Calculated properties

## intermetallic La₂Pt₄AuSn₃ (space group P-4m2), Va_Sn× center (8-fold site), supercell size: 30 atoms
hybrid DFT (HSE06) results
density of states within about 0.4 eV of the Fermi level: 0.454 states/eV per atom

## potassium ruthenium oxide (KRuO₃) (space group P2₁/c)
BEEF-vdW results
largest spin moment on one atom: 0.622 μB

## Ta2Al (space group I4/mcm), (101) surface, 13.9 Å film
DFT (r2SCAN) results
mean distance to the nearest neighbour: 2.652 Å
distance between the film's outermost nuclei: 12.45 Å
shortest distance between two atoms: 2.553 Å

## intermetallic Ca₄Pt₃Ag (space group R-3m), (10-10) facet, thickness t = 5.7 Å
hybrid DFT (HSE06) results
calculated band gap: 0.0 eV

## In₂NP (space group P3m1), Hᵢ× center, 32-atom simulation cell, with respect to the elemental phases
TM results
remark: doubtful: it includes the strain energy of another functional's geometry
formation energy: -0.1 eV

## intermetallic ZrNbAl₄ (space group F-43m), Hf_Zr center, 1 out of 4
DFT-PBEsol results
density of states within about 0.4 eV of the Fermi level: 0.430 states/eV per atom

## Nb5Mn4Ru (space group P4/mmm), (110) surface, 8.6 Å film
DFT (r2SCAN) results
remark: doubtful: the cells may be in different spin or electronic states, so their differences needn't come from the stated change
surface energy: 2.7 J/m²

## CdGeBr4 (space group C2/m), sheet, 2 layers
HSE12s results
calculated smallest direct gap: 3.758 eV

## ordered Cd₀.₅Zn₀.₅S₀.₇₅Se₀.₂₅ (space group R3m), Sb_Cd center (site 1 of 2), 1 out of 8
DFT-PBEsol results
remark: doubtful: the cell's symmetry or starting geometry may have kept it from a lower structure
substitution energy: 2.8 eV

## potassium calcium chloride (KCaCl₃) (space group Cmcm), Va_Ca× center, supercell size: 30 atoms
B3PW91 results
remark: doubtful: the cell, or its vacuum, may be too small for this result
calculated widest gap near the Fermi level: 4.527 eV
calculated gap between filled and empty levels: 2.079 eV
largest spin moment on one atom: 0.385 μB

## ordered WS₁.₅Te₀.₅ (space group Cm), free-standing 2D crystal, 1L nanosheet
r2SCAN+D3(BJ)-ATM+SOC results
remark: doubtful
electron affinity: 4.4 eV

## copper chromium selenide (Cu₂CrSe₄) (space group I-42m), free-standing 2D crystal, 1L nanosheet
r2SCAN+rVV10 results
cleavage energy: 0.4 J/m²

## intermetallic Fe₃InPb₂ (space group Cmmm)
PET-OMat-S (machine-learned potential) results
shear modulus (Hill average): 38.78 GPa
Young's modulus (Hill average): 98.65 GPa
Poisson's ratio (Hill average): 0.272
longitudinal speed of sound in a polycrystal: 3.549 km/s
transverse speed of sound in a polycrystal: 1.986 km/s
elastic Debye temperature: 244.1 K

## ZrCuAl (space group P-62m), (10-10) surface, 5.7 Å film
HSEsol results
density of states within about 0.2 eV of the Fermi level: 0.863 states/eV per atom

## TiSi₇C₈ (space group Cm), Va_Si× center (site 2 of 7), 32-atom simulation cell, with respect to the elemental phases
r2SCAN+D3(BJ) results
remark: doubtful: the cell, or its vacuum, may be too small for this result
formation energy: 6.1 eV

## HfPdZn4 (space group P4/mmm)
hybrid DFT (HSE06) results
density of states within about 0.4 eV of the Fermi level: 0.381 states/eV per atom

## ordered CaCuAs₀.₅Sb₀.₅ (space group P-6m2), Va_Cu× center (next to 3 As), supercell size: 24 atoms
r2SCAN+SOC results
density of states within about 0.4 eV of the Fermi level: 0.145 states/eV per atom

## ordered In₀.₆Ga₀.₄P₀.₂As₀.₈ (space group Cm), Ga_In× center (next to 2 As and 2 P), 30-atom simulation cell, with respect to the elemental phases
hybrid DFT (HSE06) results
remark: doubtful: it includes the strain energy of another functional's geometry
formation energy: -0.1 eV

## titanium selenide (TiSe) (space group P-6m2), I_Se center, 1 out of 18
DFT (r2SCAN) results
lattice constant a: 3.437 Å
lattice constant c: 3.393 Å
mean distance from the doped site to its 6 nearest neighbours: 2.713 Å
change in volume per atom: 1.516 %

## intermetallic Ir₃RhIn₄ (space group I4/mmm), Rh_In× center, supercell size: 32 atoms
DFT (r2SCAN) results
density of states within about 0.4 eV of the Fermi level: 0.515 states/eV per atom

## ordered Zr₀.₈Ti₀.₂N (space group R-3m)
PET-OMat-S (machine-learned potential) results
bulk modulus: 240 GPa

## palladium cobalt nickel germanide (PdCo₂NiGe₂) (space group P3m1), (11-20) facet, thickness t = 6.0 Å
DFT (r2SCAN) results
remark: doubtful
work function: 4.7 eV

## intermetallic MgYPt₂ (space group Fm-3m), Va_Y× center, 32-atom simulation cell, with respect to the elemental phases
BEEF-vdW results
remark: doubtful: it includes the strain energy of another functional's geometry
formation energy: 3.1 eV

## intermetallic La₃Cu₂Sn₂ (space group Immm), (100) facet, thickness t = 6.6 Å
DFT (r2SCAN) results
mean distance to the nearest neighbour: 2.829 Å
distance between the film's outermost nuclei: 4.463 Å
shortest distance between two atoms: 2.433 Å